freestanding TiO<sub>2</sub> thin film with (001) surfaces and 6 cation layers derived from the orthorhombic α-PbO<sub>2</sub>-type structure (Pbcn), Miller indices referred to a 4.5 × 5.5 × 4.9 Å cell, 2×1 surface cell, 3 H<sub>2</sub>O adsorbed per 50 Å² cell on each surface; r2SCAN+rVV10 (remark: not checked against measurements; sensitive to the arrangement of H); abs(E<sub>vac</sub>(top face) − E<sub>vac</sub>(bottom face)) 0.00 eV; change in ionization potential relative to the bare film (from the bulk VBM, averaged over both surfaces) -0.85 eV